Simulation summary

Compound & Space group & System & Theory & Frequency below which heat is carried in 100 nm grains (50%) [cm-1] & Frequency below which heat is carried in 100 nm grains (90%) [cm-1] \\
\hline
BeNa$_{2}$B$_{2}$O$_{5}$ & C2/c & temp. 300 K & DFT (r2SCAN) & 95 & 423 \\
Al$_{2}$Sr$_{3}$As$_{4}$ & C2/c & temp. 600 K & r²SCAN+rVV10 & 45 & 134 \\
MgBeSn2As4 & I-4 & at 600 K & r²SCAN+rVV10 & 54 & 118 \\
SrHgGeSe4 & Ama2 & at 300 K & r²SCAN+rVV10 & 40 & 88 \\
calcite-type GaBO3 & R-3c & at 600 K & DFT (r2SCAN) & 141 & 363 \\
NaScSi2O6 & C2/c & at 600 K & DFT (r2SCAN) & 138 & 577 \\
6H-CdI$_{2}$ & P3m1 & temp. 300 K & r²SCAN+rVV10 & 34 & 69 \\
BaTe$_{2}$ & I4/mcm & temp. 300 K & r²SCAN+rVV10 & 43 & 85 \\
Cr3MoSe8 & Pm & at 600 K & r²SCAN+rVV10 & 71 & 118 \\
MgMn(CO3)2 & R-3 & at 300 K & r²SCAN+U & 121 & 256 \\
BaBi2Ga2O7 & C2 & at 600 K & DFT (r2SCAN) & 35 & 222 \\
Ba2BiAlO6 & Fm-3m & at 600 K & DFT (r2SCAN) & 85 & 318 \\
Cu$_{2}$Sr$_{2}$TeO$_{6}$Br$_{2}$ & P2$_{1}$/c & temp. 300 K & DFT (r2SCAN) & 71 & 269 \\
Mg$_{14}$NiMnO$_{16}$ & P4/mmm & evaluated at temperature T = 600 K & r²SCAN+U & 142 & 375 \\
NiU3O10 & P-1 & at 300 K & r²SCAN+U & 64 & 289 \\
BiLi$_{6}$KO$_{6}$ & R$\bar{3}$m & temp. 300 K & DFT (r2SCAN) & 82 & 356 \\